{"formula": "monoclinic F6 Mo1 Zn1", "sg": "C2/m", "xc": "HLE17", "maximum local spin moment [Bohr magnetons]": 1.799}
{"formula": "LiNiSO4F", "sg": "P-1", "xc": "mBJ", "maximum local spin moment [Bohr magnetons]": 1.853}
{"formula": "orthorhombic Cl2 Eu1", "sg": "Pnma", "case": "(010) surface plane, slab thickness = 6.6 Å", "xc": "DFT (r2SCAN)", "maximum local spin moment [Bohr magnetons]": 6.924}
{"formula": "trigonal Ag2 F6 Ir1", "sg": "P-31m", "xc": "hybrid DFT (HSE06)", "maximum local spin moment [Bohr magnetons]": 0.774}